First-principles data

AlPO4 (aluminum phosphate) (Cmcm) was studied in hybrid DFT (HSE06), where its calculated largest energy gap near the Fermi level equals 7.289 eV and its calculated energy of the lowest unoccupied state relative to the highest occupied state equals 7.289 eV. Experiment gives AlPO4 (phase not stated) an optical gap of 8.1 eV.
AuBa2P(11-20) (R-3m) (t_film = 18.5 Å) was studied in hybrid DFT (HSE06), where its calculated band gap equals 1.0 eV.
Within r²SCAN+rVV10, GaNiRuV(100) (I-4m2) (t_film = 5.7 Å) is found to have a surface formation energy of 2.9 J/m2.
Within DFT-PBEsol, Cd2Mg2SSe5Zn2 (C2) is found to have a mass per unit volume of 4.621 g/cc, a mean nearest-neighbor separation of 2.480 Å, an a-axis lattice constant of 5.826 Å, a lattice constant b of 17.60 Å, a unit-cell edge length c of 5.826 Å and an angle β between the conventional lattice vectors a and c of 90.13 degrees.